First-principles data

Q: What does r²SCAN give for Pd5Cu2In2 (space group Cmcm) (spin-orbit: if heavy)?
A: The ρ(300 K) for 8 nm × 8 nm wire (r2SCAN, SOC-corrected where applicable) is 17.3 μΩ·cm.

Q: What does r²SCAN give for trigonal LiTi₂CO₂ (space group P3̄m1, trigonal) (spin-orbit: if heavy)?
A: The ρ(300 K) for 8 nm × 8 nm wire (r2SCAN, SOC-corrected where applicable) is 24.6 μΩ·cm.

Q: What does r²SCAN give for Zr3CuSi3As3 (space group P4/nmm) (spin-orbit: if heavy)?
A: The ρ(300 K) for 8 nm × 8 nm wire (r2SCAN, SOC-corrected where applicable) is 38.3 μΩ·cm.

Q: What does r²SCAN give for Ti2GaC MAX phase (space group P63/mmc) (spin-orbit: if heavy)?
A: The ρ(300 K) for 8 nm × 8 nm wire (r2SCAN, SOC-corrected where applicable) is 19.3 μΩ·cm.